r2SCAN meta-GGA predicts that Ga_i in amorphous Ru$_{70}$Ta$_{30}$ (relaxed from the largest voids, mean over sites) (remark: a learned potential made the glass) has a QTAIM charge of Ga at the equilibrium position of 0.06 e, a Bader volume of Ga at its equilibrium site of 12.6 Å³, a magnetic moment on Ga at its relaxed site of 0 μ_B and a d$_{NN}$ of Ga at its relaxed site of 2.47 Å.
r2SCAN meta-GGA predicts that As on Ga's site next to Te on As's site in zinc-blende GaAs [F-43m] (charge +1, atom: Ga with 3 As at 2.43 to 2.44 Å and 1 Te at 2.64 Å, 2.6 Å from the defect) has a ground-state partial charge on gallium from Bader analysis of 0.65 e and a change in Ga Bader charge relative to the perfect crystal of -0.02 e.
r2SCAN on r2SCAN+rVV10 geometries gives a surface Ga atom (bonded to H and 3 O; 0.1 Å above the adsorbate-free surface's top heavy atom) beside reacted Si2H6 (split into H5Si2 (on O) and H (on Ga)) on bare (010) face of beta-Ga$_{2}$O$_{3}$ (coverage 0.73 per nm²) (remark: the surface is metastable, as it has a lower form; other products may be lower) a Bader effective charge of gallium in the ground state of 1.63 e and a QTAIM charge of Ga in the presence of the core hole, including the hole's charge of 2.02 e.
r2SCAN on r2SCAN+rVV10 geometries predicts that a Ga atom (in C12H31GaN3; bonded to 3 N, and to O of the surface) of reacted Ga(NEt2)3 (turned into C12H31GaN3 (with H from the slab, on O)) on low-cristobalite SiO$_{2}$ (101) facet terminated by single silanols at 4.9/nm² (coverage 0.61 per nm²) (remark: other products may be lower) has a Bader effective charge of gallium in the ground state of 1.73 e, a QTAIM charge of Ga in the presence of the core hole, including the hole's charge of 2.07 e and a change in adsorbate Bader electron population from the ground state to the core-hole state (overestimates electron transfer) of 0.16.
r2SCAN on r2SCAN+rVV10 geometries gives a surface Ga atom (bonded to 3 N, and to Cl of the adsorbate; 1.7 Å below the adsorbate-free surface's top heavy atom) beside reacted SiMe3Cl (split into C3H10OSi (with OH from the slab, with no bond to the surface) and Cl (on Ga)) on GaN(10-10), with one OH on each top Ga and one H on each top N (coverage 1.01 per nm²) (remark: other products may be lower) a Bader effective charge of gallium in the ground state of 1.62 e and a QTAIM charge of Ga in the presence of the core hole, including the hole's charge of 1.94 e.